Simulation summary

rhombohedral ZrNb3C4 (space group R-3m), (01-18) slab
functional: the study of adsorption in BEEF-vdW (on RPBE's structures)
spread of the adsorption energy of O over BEEF-vdW's ensemble: 0.12 eV